monoclinic HgMoO$_{4}$ (mercury(II) molybdate) (space group #15) by the Bethe-Salpeter equation for an X-ray absorption spectrum (on r2SCAN's bands) (remark: at one of O's 2 sites) => cross-section at the first peak of the O K edge by the Bethe-Salpeter equation 1.88 Mb
monoclinic Lu$_{4}$Al$_{2}$O$_{9}$ (LuAM) (space group #14), element: O, site: O4 by the Bethe-Salpeter equation for an X-ray absorption spectrum (on r2SCAN's bands) (remark: at one of O's 9 sites) => cross-section at the first peak of the O K edge by the Bethe-Salpeter equation 2.16 Mb
monoclinic Ca$_{4}$YO(BO$_{3}$)$_{3}$ (yttrium calcium oxyborate) (space group #8) by the Bethe-Salpeter equation for an X-ray absorption spectrum (on r2SCAN's bands) => cross-section at the first peak of the O K edge by the Bethe-Salpeter equation 1.97 Mb
triclinic ZnHPO$_{4}$·H$_{2}$O (space group #1) by the Bethe-Salpeter equation for an X-ray absorption spectrum (on r2SCAN's bands) (remark: at one of O's 5 sites) => cross-section at the first peak of the O K edge by the Bethe-Salpeter equation 2.80 Mb
monoclinic YPO$_{4}$ (yttrium phosphate) (space group #14) by the Bethe-Salpeter equation for an X-ray absorption spectrum (on r2SCAN's bands) (remark: at one of O's 4 sites) => cross-section at the first peak of the O K edge by the Bethe-Salpeter equation 2.08 Mb
monoclinic ZnH$_{2}$Se$_{2}$O$_{8}$ (space group #14) by the Bethe-Salpeter equation for an X-ray absorption spectrum (on r2SCAN's bands) (remark: at one of O's 4 sites) => cross-section at the first peak of the O K edge by the Bethe-Salpeter equation 3.18 Mb
triclinic RbH$_{2}$I$_{3}$O$_{9}$ (space group #1) by the Bethe-Salpeter equation for an X-ray absorption spectrum (on r2SCAN's bands) => cross-section at the first peak of the O K edge by the Bethe-Salpeter equation 3.41 Mb
monoclinic P$_{2}$Te$_{2}$O$_{9}$ (space group #9) by the Bethe-Salpeter equation for an X-ray absorption spectrum (on r2SCAN's bands) (remark: at one of O's 9 sites) => cross-section at the first peak of the O K edge by the Bethe-Salpeter equation 1.37 Mb